Computed values

compound, symmetry, case, functional, remark, net moment [μB/atom], experimental value
L10 NiFe, P4/mmm, +0.75% uniaxial strain along [001], WC, -, 1.6, "unstrained Fe0.5Ni0.5 (alloy, Fm-3m): saturation moment per atom 1.56 μB (single crystal, 300 K, disordered, volume magnetization)"
potassium cobalt iodide (K₂CoI₄), P2₁/m, -0.8% biaxial strain in the (001) plane, optB88-vdW, -, 0.4, -
Co₆TiSiGe₅, P6mm, +0.75% uniaxial strain along [0001], GGA-PBEsol, -, 0.0, -
magnesium cadmium chromium selenide (MgCdCr₄Se₈), F4̄3m, spins ferromagnetic, PBEsol+U, -, 0.9, -
silver chromium sulfide (AgCrS₂), R3m, -2% biaxial strain in the (0001) plane, GGA-PBEsol, -, 0.8, -
Ba-Mn-Bi compound BaMn₂Bi₂, I4/mmm, -, GGA-PBEsol, not the ground state, 1.6, -
CuFe5Se6, P-3m1, -, GGA-PBE, -, 0.4, -
orthorhombic CrVO4, Cmcm, -1% uniaxial strain along [001], PW91, -, 0.5, -
PbFe2SnO6, R3, +4.5% shear strain between [1-100] and [11-20], GGA-PBE, -, 0.0, -
bismuth vanadium selenide (BiVSe₄), Cmmm, -, r2SCAN+rVV10, -, 0.1, -
FeCoMn2, F-43m, -, GGA-PBE, -, 1.7, -
Cs2IrCl6, Fm-3m, -, PW91, -, 0.1, -
cerium lanthanum cobalt silicide (CeLaCo₂Si₂), P4mm, +1% biaxial strain in the (001) plane, GGA-PBE, -, 0.2, -
Fe-Co-Ni compound Fe₂CoNi, P2/m, -, r²SCAN, -, 2.0, -
Fe-Co-Pd compound Fe₃Co₄Pd₅, Pmmm, -, GGA-PBE, -, 1.5, -
vanadium niobium oxide (VNbO₄), P2₁, spins ferromagnetic, GGA-PBE, -, 0.3, -